DFT results

crystal & space group & functional & calculated bandgap energy [eV] \\
\hline
SrAl4 & I4/mmm & r2SCAN+rVV10 & 0.00 \\